Simulation summary

PBE0-D3(BJ)//ωB97X-D3(BJ) predicts that the gas-phase dissociative ionization e⁻ + CoCp(OH2) → Co(OH2)⁺ + Cp + 2 e⁻ (remark: not checked against measurements) has a thermochemical threshold energy at 0 K of 9.52 eV.
ωB97M-V//ωB97X-D3(BJ) predicts that the gas-phase ion-pair formation e⁻ + InCl3(py) → InCl2(py)⁺ + Cl⁻ + e⁻ (py: pyridine) (remark: not checked against measurements) has a thermochemical threshold energy at 0 K of 6.91 eV.
PBE0-D3(BJ)//ωB97X-D3(BJ) gives dissociative electron capture by gaseous InCl(NH2)2 to give In(NH2)2⁻ and atomic chlorine (remark: not checked against measurements) a thermochemical threshold energy at 0 K of 2.29 eV.
B2GP-PLYP-D3(BJ)//ωB97X-D3(BJ) predicts that the gas-phase dissociative electron attachment e⁻ + Cp → C5H4 (SMILES [C]1C=CC=C1) + H⁻ (parent molecule: cyclopentadienyl radical) (remark: not checked against measurements) has a thermochemical threshold energy at 0 K of 4.27 eV.
B2GP-PLYP-D3(BJ)//ωB97X-D3(BJ) predicts that the gas-phase dissociative ionization e⁻ + Ru(dmbd)(CO) → Ru(CO)⁺ + dmbd + 2 e⁻ (dmbd: 2,3-dimethylbutadiene) (remark: not checked against measurements) has a thermochemical threshold energy at 0 K of 10.65 eV.
ωB97M-V//ωB97X-D3(BJ) gives the gas-phase dissociative electron attachment e⁻ + Rh(Me-amd)(CO) → Rh(CO)⁻ + Me-amd (Me-amd: N,N'-dimethylacetamidinato) (remark: not checked against measurements) a thermochemical threshold energy at 0 K of 2.17 eV.
B2GP-PLYP-D3(BJ)//ωB97X-D3(BJ) gives the gas-phase ion-pair formation e⁻ + MoMe3 → MoMe2⁺ + CH3⁻ + e⁻ (remark: not checked against measurements) a thermochemical threshold energy at 0 K of 9.91 eV.
PBE0-D3(BJ)//ωB97X-D3(BJ) gives the gas-phase ion-pair dissociation e⁻ + HfFCl3 → HfCl3⁺ + F⁻ + e⁻ (remark: not checked against measurements) a thermochemical threshold energy at 0 K of 11.24 eV.
PBE0-D3(BJ)//ωB97X-D3(BJ) gives the gas-phase dissociative ionization e⁻ + MoCl(CO)2 → MoCl(CO) + CO⁺ + 2 e⁻ (remark: not checked against measurements; a ground state's spin is unsure) a thermochemical threshold energy at 0 K of 15.41 eV.
B2GP-PLYP-D3(BJ)//ωB97X-D3(BJ) gives WSF2⁺ formation from gas-phase WSF3 (e⁻ + WSF3 → WSF2⁺ + F + 2e⁻) (remark: not checked against measurements; spin-contaminated) a thermochemical threshold energy at 0 K of 13.67 eV.
PBE0-D3(BJ)//ωB97X-D3(BJ) predicts that the gas-phase ion-pair formation e⁻ + AlH2(NHMe) → AlH(NHMe)⁺ + H⁻ + e⁻ (remark: not checked against measurements) has a thermochemical threshold energy at 0 K of 9.70 eV.
PBE0-D3(BJ)//ωB97X-D3(BJ) predicts that the gas-phase EI fragmentation pathway AsOI + e⁻ → AsI + O⁺ + 2e⁻ (remark: not checked against measurements) has a thermochemical threshold energy at 0 K of 18.63 eV.
r2SCAN-D4//ωB97X-D3(BJ) predicts that dissociative electron capture by gaseous SnH3F to give SnH3⁻ and atomic fluorine (remark: not checked against measurements) has a thermochemical threshold energy at 0 K of 3.12 eV.
ωB97M-V//ωB97X-D3(BJ) predicts that the gas-phase EI fragmentation pathway GeH(CF3) + e⁻ → Ge(CF3) + H⁺ + 2e⁻ (remark: not checked against measurements) has a thermochemical threshold energy at 0 K of 16.36 eV.
B2GP-PLYP-D3(BJ)//ωB97X-D3(BJ) gives the gas-phase dissociative electron attachment e⁻ + Hf(EtCp)(NMe2)3 → Hf(NMe2)3 + EtCp⁻ (remark: not checked against measurements) a thermochemical threshold energy at 0 K of 2.78 eV.
ωB97M-V//ωB97X-D3(BJ) gives the gas-phase dissociative ionization e⁻ + SbMe → Sb⁺ + CH3 + 2 e⁻ (remark: not checked against measurements; an atom's spin-orbit lowering may be too small) a thermochemical threshold energy at 0 K of 10.70 eV.